Compound; Case; Functional; Remark; C_Q(¹⁷O) [MHz]; Asymmetry η_Q of the quadrupole coupling tensor
amorphous InGaZnO4 (cooled at 270 K/ps); "O atom (bonded to 2 Ga and 1 Zn; 3.79 Å from the defect) at interstitial H (charge -1; as H on metal; nearest metals Zn at 1.7 Å, In at 1.8 Å, Ga at 3.0 Å, Zn at 3.0 Å and Ga at 3.5 Å)"; r2SCAN; "such values missed their lab check; a learned potential made the glass; usually not the lowest form at this charge"; -2.59; 0.86